Simulation summary

Crystal; Theory; Shortest interfacial C–Ir bond, adsorbate C to surface Ir [Å]; d(C–C) in the adsorbate [Å]; C–F bond distance in the adsorbate [Å]
CCF* on Ir(100); rev-vdW-DF2; 1.98; 1.44; 1.34